Q: What does r2SCAN+U give for monoclinic LaVO4?
A: The net spin moment is 0.0 μB/atom.

Task: estimate the DFT (r2SCAN) result for KBaYWO6 (F-43m).
Answer: shear modulus G 83 GPa and Young modulus 210 GPa

Q: What does r2SCAN+rVV10 give for CuAsTeSe (Pnma) (temperature: 300)?
A: The phonon thermal conductivity along the c axis at 300 K from r2SCAN Boltzmann transport calculations is 0.84 W/m·K.

Q: What does DFT (r2SCAN) give for ScNb3N4 (Pm-3m)?
A: The shear modulus G is 158 GPa and the Young modulus is 403 GPa.

Q: What does r2SCAN with the gap of HSE06, with independent particles give for Be2Ga4Sn2SiO14 (P31)?
A: The max. principal optical refractive index extrapolated to zero photon energy is 1.86 and the oscillator energy in the single-oscillator model of refractive index dispersion is 11.5 eV.

Task: estimate the DFT (r2SCAN) result for SbBO3 (R-3c).
Answer: theoretical bandgap 2.2 eV

Q: What does hybrid DFT (HSE06) give for La13Bi11O24Se12 (Amm2)?
A: The volume is 19 Å³ per atom.

Task: estimate the DFT (r2SCAN) result for K3Na3MgMn12Ga4As12Te4 (P-3m1).
Answer: shear modulus G 19 GPa and Young modulus 49 GPa

Q: What does DFT (r2SCAN) give for a (14-50)-oriented Zn3Ti4N7 surface (R3)?
A: The surface energy per unit area is 1.6 J m⁻².

Task: estimate the DFT (r2SCAN) result for MgSi4N6 (P2_1/m).
Answer: density 2.39 g cm⁻³ and cohesive energy (E_coh) 5.53 eV atom⁻¹

Task: estimate the DFT (r2SCAN) result for Mn13Co10B6 (Fm-3m).
Answer: bulk modulus B0 145 GPa

Task: estimate the rev-vdW-DF2 result for Pb3As2 (R-3m).
Answer: density 9.11 g cm⁻³, ΔE vs. competing phases 68 meV per atom and D(EF) 0.45 per eV per atom

Task: estimate the DFT (r2SCAN) result for ZnSc8Hf3Zr4N16 (R3m).
Answer: volume 12 Å³ per atom

Q: What does an optimally tuned hybrid (PBE-based) give for Nd2PdPtO5 (P2/m) (remark: 4f levels left out)?
A: The min. direct gap minus Eg (optimally tuned hybrid DFT) is 0.17 eV, the tuned fraction of short-range exact exchange is 21.3 % and the Wannier function spread (tuning orbital) is 1.80 Å².

Task: estimate the DFT (r2SCAN) result for a (111)-oriented CsRb2Hf3Ge3TaO16 surface (Cmc2_1).
Answer: surface energy per unit area 0.8 J m⁻²

Task: estimate the DFT (r2SCAN) result for a (111)-oriented MnAu3 surface (Pm-3m).
Answer: surface energy per unit area 0.9 J m⁻²